Simulation summary

r²SCAN gives Ti$_2$NbSb in P4/mmm (remark: the magnetic order is undecided) a net magnetic moment of 0.06 μB per atom. r²SCANh gives Li3Ba2NbN4 in C2/c a net magnetic moment of 0.00 μB per atom. r²SCAN gives BiSbTeSe2 in R3m a net magnetic moment of 0.00 μB per atom. r²SCAN gives Al$_4$SiO$_8$ in C2/m a net magnetic moment of 0.00 μB per atom. r²SCAN gives Zr$_2$FeCo$_3$ in R-3m a net magnetic moment of 0.87 μB per atom. r²SCAN+rVV10 predicts that Nb$_6$MoRu in R-3m has a net magnetic moment of 0.00 μB per atom. r²SCAN+rVV10 predicts that Bi4GeSe7 in P-3m1 has a net magnetic moment of 0.00 μB per atom. r²SCAN predicts that NiRhTeO$_6$ in P4$_2$nm has a net magnetic moment of 0.33 μB per atom. r²SCAN predicts that LiBa$_3$Os$_2$O$_9$ in P6$_3$/mmc has a net magnetic moment of 0.20 μB per atom. HSE gives K$_2$CN$_2$ in C2/m a net magnetic moment of 0.00 μB per atom. r²SCAN predicts that TlBS$_3$ in P2$_1$/c has a net magnetic moment of 0.00 μB per atom. r²SCAN+rVV10 gives FeBrCl in P6$_3$mc (remark: the magnetic order is undecided) a net magnetic moment of 0.00 μB per atom. r²SCAN predicts that V2O3F3 in P1 has a net magnetic moment of 0.00 μB per atom. HSEsol predicts that Tl3NbSe4 in I-43m has a net magnetic moment of 0.00 μB per atom. r²SCAN gives Sc$_4$Pt$_2$In$_5$ in Pbam a net magnetic moment of 0.00 μB per atom. r²SCAN predicts that Zr$_2$Ni$_2$Cu in Immm has a net magnetic moment of 0.00 μB per atom.